Simulation summary

PBE+D3(BJ) run on HfSSe (No. 186), in the unit cell of MoSSe finished: average nearest-neighbor distance = 2.515 Å, average Hf-site bond length (6 nearest neighbors) = 2.547 Å
WC run on CNNbTi (No. 123) finished: D(E) averaged from about 0.2 eV below to about 0.2 eV above EF = 0.388 states/eV per atom, Fermi velocity averaged over the Fermi surface = 7.089 10⁵ m/s
PBE+D3(BJ) run on TlGaSeTe (P-6m2) finished: stiffness matrix element C44 = 7.85 GPa, polycrystalline Poisson's ratio ν (Hill average) = 0.280
GGA-PBEsol run on Nb2Pt2S4SeTe3, two-dimensional crystal finished: D(E) averaged from about 0.2 eV below to about 0.2 eV above EF = 0.576 states/eV per atom
SCAN run on V2CoNiSi2 (R3m) finished: average volume per atom = 13.1 A^3/atom
HSE06@PBE run on rhombohedral tungsten disulphide, +1.6% [11-20] uniaxial strain finished: calculated VBM–CBM gap = 1.34 eV [experiment: unstrained WS2 (3R, R3m): optical gap 2.07 eV]
GGA-PBEsol run on Ge2Si (No. 44), under an applied pressure of 8 GPa finished: calculated VBM–CBM gap = 0.30 eV
GGA-PBEsol run on SnSi2O6 (C2) finished: average volume per atom = 14.2 A^3/atom
revPBE+D3(BJ) run on Li3Bi (P63/mmc) finished: average volume per atom = 18.9 A^3/atom
GGA-PBE run on ZrGe2SiO8 (Amm2) finished: ΔE vs. Pmmm order = -20.31 meV per atom
PET-MAD-S 1.6 (machine-learned potential) run on violarite (FeNi2S4) (No. 227), (110)-plane biaxial strain: -1.5% finished: E_strained − E_unstrained = 4.727 meV per atom, mean in-plane normal stress in the tension-positive convention = -3.551 GPa
GGA-PBEsol run on KInS2 (R-3m), on the lattice of KLuS2 finished: mh* (harmonic average over directions) = 0.679 m_e
r²SCAN run on Ba2O6SnTi (No. 123), +2.4% [001] uniaxial strain finished: mean transverse strain ε_trans = -0.573 %
GGA-PBEsol run on Co3GeNi3Si2 (No. 6), in the unit cell of Pd3Ni3GeSi2 finished: magnetic moment = 0.29 Bohr magnetons per atom
GGA-PBEsol run on Ga5P2As2Sb (Cm), +2% biaxial strain in the (001) plane finished: unit-cell parameter a = 13.52 Å, unit-cell edge length b = 4.082 Å, unit-cell edge length c = 9.789 Å, density = 4.883 g/cm³, average nearest-neighbor distance = 2.421 Å, minimum first-shell distance around P = 2.364 Å
GGA-PBE run on NaHgSb (P63/mmc) finished: calculated VBM–CBM gap = 0.00 eV